First-principles data

r²SCAN predicts that PtAl2 [Fm-3m] (fluorite-type structure, in hydrostatic tension) (remark: past the first instability in r2SCAN) has a dilatation (V − V0)/V0 at mean linear strain εm = 12% of 40.5 %, a dilatation (V − V0)/V0 at mean linear strain εm = 14% of 48.2 %, a dilatation (V − V0)/V0 at mean linear strain εm = 16% of 56.1 % and a dilatation (V − V0)/V0 at mean linear strain εm = 18% of 64.3 %.

G0W0@ωB97X-D3(BJ)//ωB97X-D3(BJ) predicts that gaseous Mo(NtBu)(NMe2) (name: (tert-butylimido)(dimethylamido)molybdenum) (remark: not checked against measurements) has a binding energy of occupied level 13, counted from the highest, with levels of like energy grouped of 12.4 eV, a binding energy of occupied level 14, counted from the highest, with levels of like energy grouped of 12.9 eV, a binding energy of occupied level 15, counted from the highest, with levels of like energy grouped of 13.2 eV, a binding energy of occupied level 16, counted from the highest, with levels of like energy grouped of 13.8 eV, a binding energy of occupied level 17, counted from the highest, with levels of like energy grouped of 14.9 eV and a binding energy of occupied level 18, counted from the highest, with levels of like energy grouped of 15.0 eV.

r2SCAN+rVV10 predicts that the reaction Si-C + CH3OH → Si-OCH3 + H-C of one molecule with one Si-C bond in amorphous SiC:H with a hydrogen content of 42 at.% (simulation cell Si40C44H60) (at a representative 1.89 Å Si–C bond, with the attacked Si coordinated by 4 C, and the leaving C by 2 H and 2 Si at 105°, 107° and 115° to that bond) (remark: not checked against measurements; the glass is a bond-switching model) has an energy of the unreacted molecule adjacent to the bond vs. the isolated molecule and guest-free glass of 0.08 eV.

r2SCAN+rVV10 gives the reaction O-H* + TaF5 → O-TaF4* + HF (first ligand exchange) on hydroxylated monoclinic HfO2(-111), with 2.3 terminal OH and 2.3 bridging OH per nm² (1.31 nm² cell) a d_Ta–O (newly formed bond, final state) of 1.92 Å.